{"compound": "BaPtSi₃", "space_group": "I4mm, #107", "system": "(1 0 0) facet, 6.6 Å slab", "method": "HSE06 hybrid DFT", "density of states within about 0.2 eV of the Fermi level [states/eV per atom]": 0.435}
{"compound": "RhSn₄", "space_group": "Ccce, #68", "system": "(1 1 0) facet, 11.1 Å slab", "method": "r2SCAN+SOC", "density of states within about 0.2 eV of the Fermi level [states/eV per atom]": 0.373}
{"compound": "Mg₅Zn₄", "space_group": "I4/mmm, #139", "system": "(1 0 0) facet, 4.4 Å slab", "method": "r2SCAN+D3(BJ)-ATM", "density of states within about 0.2 eV of the Fermi level [states/eV per atom]": 0.463}
{"compound": "W₃Mo", "space_group": "I4/mmm, #139", "system": "(1 0 0) facet, 11.1 Å slab", "method": "DFT (PBEsol)", "density of states within about 0.2 eV of the Fermi level [states/eV per atom]": 0.741}
{"compound": "WReS3Se", "space_group": "Cm", "system": "sheet, 2 layers", "method": "HSE06+D3(BJ)", "density of states within about 0.2 eV of the Fermi level [states/eV per atom]": 0.345}
{"compound": "Hf3NbAl2", "space_group": "P-3m1", "method": "r2SCAN meta-GGA", "density of states within about 0.2 eV of the Fermi level [states/eV per atom]": 0.852}
{"compound": "Y₃PSe₂", "space_group": "P3̄m1, #164", "system": "(112̄0) facet, 8.0 Å slab", "method": "r2SCAN meta-GGA", "density of states within about 0.2 eV of the Fermi level [states/eV per atom]": 0.546}
{"compound": "Hf₄TiN₅", "space_group": "I4/m, #87", "system": "(0 0 1) facet, 8.9 Å slab", "method": "DFT (PBEsol)", "density of states within about 0.2 eV of the Fermi level [states/eV per atom]": 0.468}
{"compound": "LaNiGe", "space_group": "P4/nmm", "system": "(100) surface, 8.4 Å film", "method": "DFT (PBEsol)", "density of states within about 0.2 eV of the Fermi level [states/eV per atom]": 0.918}
{"compound": "Y₅Zn", "space_group": "P4/mmm, #123", "method": "vdW-DF3-opt1", "density of states within about 0.2 eV of the Fermi level [states/eV per atom]": 1.298}
{"compound": "MgPt2In", "system": "(100) film, about 8 Å thick ({110} on the underlying tetragonal axes)", "method": "vdW-DF2", "remark": "doubtful", "density of states within about 0.2 eV of the Fermi level [states/eV per atom]": 0.427}
{"compound": "IrIn₃", "space_group": "Cmcm, #63", "system": "(0 0 1) facet, 8.7 Å slab", "method": "optPBE-vdW", "density of states within about 0.2 eV of the Fermi level [states/eV per atom]": 0.490}